Simulation summary

Within r²SCAN, monoclinic PdCo5 [#12] is found to have a K0 of 198 GPa.
Within r²SCAN, tetragonal Nb2La3N6 [#139] is found to have a N_5d(EF) of La in states/(eV·La atom) of 0.20, a N_4f(EF) of La in states/(eV·La atom) of 0.065, a N_4d(EF) of Nb in states/(eV·Nb atom) of 0.38 and a N_2p(EF) of N in states/(eV·N atom) of 0.043.
TiNb2C3 [C2/m] was studied in r²SCAN, where its average net Bader charge per Ti atom equals 1.78 e, its average net Bader charge per Nb atom equals 1.86 e and its average net Bader charge per C atom equals -1.84 e.
Within r2SCAN+U, monoclinic NiSrF5 [#15] is found to have a main component Vzz of the EFG tensor at Sr of 1.21 ×10²¹ V/m², a ηQ(Sr) of 0.32, an abs(CQ) for Sr of 8.93 MHz, a maximum strontium nuclear quadrupole resonance (NQR) frequency of 1.48 MHz, a main component Vzz of the EFG tensor at Ni of -9.35 ×10²¹ V/m² and a ηQ(Ni) of 0.50.
orthorhombic Al4Au4La3 [#71] was studied in r²SCAN, where its density of states at the Fermi level with spin-orbit coupling equals 0.63 per eV per atom.
K3Cu3As2 [R-3m] was studied in r2SCAN shifted to the HSE06 gap, where its calculated offset of the absorption onset above the band gap equals 0.01 eV, its direct absorption edge (α = 10 μm⁻¹) equals 2.42 eV, its direct absorption coefficient at 589 nm equals 2.4 per μm and its ideal solar cell efficiency for a 0.5 μm thick absorber with direct absorption only equals 21.2 %.
monoclinic PuAg2K2Se4 [#12] was studied in r2SCAN+rVV10, where its mean K Bader volume equals 21.3 Å3, its mean Ag Bader volume equals 20.0 Å3, its mean Pu Bader volume equals 20.0 Å3 and its mean Se Bader volume equals 33.5 Å3.
Ca16Si17N34 [F-43m] was studied in r²SCAN, where its mean Ca Bader volume equals 12.4 Å3, its mean Si Bader volume equals 3.2 Å3 and its mean N Bader volume equals 17.3 Å3.
orthorhombic ordered BaIn0.5Al0.5 [#44] was studied in r²SCAN, where its mean Ba Bader volume equals 31.8 Å3, its mean In Bader volume equals 43.8 Å3 and its mean Al Bader volume equals 34.6 Å3.
monoclinic Sb2AsS4Cl [#12] was studied in r2SCAN+rVV10, where its calculated energy band gap equals 1.10 eV.
rhombohedral PaAc2KSe6 [#146] was studied in r2SCAN+rVV10, where its shortest Pa–Se bond length equals 2.78 Å, its shortest Ac–Se bond length equals 3.04 Å and its shortest K–Se bond length equals 3.13 Å.
Within r²SCAN, Y2InSn2 [P4/mbm] is found to have an interband part of Im ε(ω) at a photon energy of 0.5 eV of 39, an interband part of Im ε(ω) at a photon energy of 0.75 eV of 43, an interband part of Im ε(ω) at a photon energy of 1 eV of 32, an interband part of Im ε(ω) at a photon energy of 1.25 eV of 25, an interband part of Im ε(ω) at a photon energy of 1.5 eV of 29 and an interband part of Im ε(ω) at a photon energy of 2 eV of 20.
trigonal LuTeI [#156] was studied in r2SCAN+rVV10, where its me* in the ab plane equals 0.42 mₑ and its me*[001] equals 5.7 mₑ.
Within r²SCAN, tetragonal GaAu3Pd12 [#123] is found to have a formation enthalpy of -0.16 eV per atom.
orthorhombic BaSb2Se4 [#63] was studied in r2SCAN+rVV10, where its electron effective mass m* equals 0.24 mₑ.
tetragonal InNi5Se [#123] was studied in r²SCAN, where its N_3d(EF) of Ni in states/(eV·Ni atom) equals 0.66, its N_5s(EF) of In in states/(eV·In atom) equals 0.027, its N_5p(EF) of In in states/(eV·In atom) equals 0.28 and its N_4p(EF) of Se in states/(eV·Se atom) equals 0.34.
Within r2SCAN+rVV10, orthorhombic Ba4AsS2 [#63] is found to have an abs(CQ) for S of 0.389 MHz and a maximum sulfur nuclear quadrupole resonance (NQR) frequency of 0.224 MHz.
Within HSE06, tetragonal CeKTe4 [#125] is found to have a calculated min. direct gap of 1.80 eV.
Within r²SCAN, trigonal TaPbSbO6 [#163] is found to have a volume per atom of 14.7 Å³/atom.
Within r2SCAN+rVV10, rhombohedral NaLaS2 (sodium lanthanum sulfide) [#166] is found to have a calculated min. direct gap of 3.26 eV.
Within r2SCAN+rVV10, tetragonal InHg2AgTe4 [#121] is found to have a calculated min. direct gap of 0.05 eV and a calculated electronic band gap Eg with SOC included of 0.00 eV.
orthorhombic AlMnTi [#38] was studied in r²SCAN, where its K0 equals 97 GPa.
Within r²SCAN, LaY2P3 [P-3m1] (remark: metallic, and in good metals electrons carry most of the heat) is found to have a B/G ratio of 1.49, a speed of longitudinal sound waves of 5.89 km s⁻¹, a shear-wave speed cs of 3.51 km s⁻¹, a mean acoustic wave velocity of 3.89 km s⁻¹, a characteristic Debye temperature Θ of 398 K and a minimum lattice thermal conductivity of 0.85 W/(m K).
Within r²SCAN, rhombohedral NiCo6Fe2Y3 [#166] is found to have a modulus of rigidity of 42.6 GPa, a tensile modulus of 115 GPa, a Poisson's ratio σ of 0.34, a theoretical density of 7.37 g/cm³, a bulk modulus of 122 GPa and a universal anisotropy factor AU of 1.2.
Within r²SCAN, rhombohedral ZnRh2Ba [#160] is found to have a plasma frequency of 2.88 eV, a r.m.s. Fermi speed of 2.72 ×10⁵ m/s, a ρ·λ of 23.5 ×10⁻¹⁶ Ω m², a lowest plasma frequency ωp of 1.69 eV, a largest principal value of ωp of 3.32 eV and a resistivity–mean free path product along the best axis of 16.9 ×10⁻¹⁶ Ω m².
tetragonal RhCoFe2 [#123] was studied in r²SCAN, where its electronic DOS at the Fermi energy equals 0.63 per eV per atom.
Within r2SCAN+U, orthorhombic VRbOF3 [#55] is found to have a magnetization M of 0.00 μ_B/atom.
rhombohedral RhAlF6 [#148] was studied in r²SCAN, where its formation enthalpy equals -2.80 eV per atom.
tetragonal InPd7Si2 [#139] was studied in r²SCAN, where its modulus of rigidity equals 54.6 GPa, its tensile modulus equals 148 GPa, its Poisson's ratio σ equals 0.35, its theoretical density equals 9.79 g/cm³, its bulk modulus equals 169 GPa and its universal anisotropy factor AU equals 0.75.
Within r²SCAN, monoclinic Ag3P11 [#8] is found to have a ∂Eg/∂p of -33.6 meV/GPa, a calculated V(dE_g/dV) of 1.95 eV, a calculated direct band gap deformation potential ∂Eg,dir/∂ln V of 0.19 eV and a bulk modulus of 58.1 GPa.
Within r2SCAN+U+rVV10, tetragonal MnK3Br5 [#140] is found to have an effective hole mass parallel to the ab plane of 3.6 mₑ and a c-axis hole mass mh,c of 5.1 mₑ.
Within r²SCAN, orthorhombic In2ZnPt2PdTi3 [#38] is found to have a N_3d(EF) of Ti in states/(eV·Ti atom) of 0.45, a N_4d(EF) of Pd in states/(eV·Pd atom) of 0.17, a N_5d(EF) of Pt in states/(eV·Pt atom) of 0.20, a N_3d(EF) of Zn in states/(eV·Zn atom) of 0.003, a N_5s(EF) of In in states/(eV·In atom) of 0.016 and a N_5p(EF) of In in states/(eV·In atom) of 0.13.